- the aqueous equilibrium [Bi(H2O2)(OH)(H2O)4]²⁺ ⇌ [Bi(HO2)(OH)(H2O)3]⁺ + H2O + H⁺, ligand, in any protonation state: peroxide: ωB97M-V/SMD//B3LYP-D4 with 12 explicit outer waters plus a DLPNO-CCSD(T) correction found without them (remark: the same calculation in ωB97M-V/SMD missed its lab check; the method's mean absolute error on like measurements is 1.9 log units) pKa at 25 °C 0.6
- the aqueous equilibrium [Cu(SO4)(H2O)2]⁻ ⇌ [Cu(SO4)(OH)]²⁻ + H2O + H⁺, ligand, in any protonation state: sulfate: ωB97M-V/SMD//B3LYP-D4 with 12 explicit outer waters (remark: this method missed its lab check; the method's mean absolute error on like measurements is 1.6 log units) pKa at 25 °C 9.7, standard Gibbs energy of reaction at 25 °C 55.4 kJ/mol